With r2SCAN+rVV10, we obtain for Te₂Se₃Br (P-1, #2) a net magnetic moment of 0.00 μB/atom.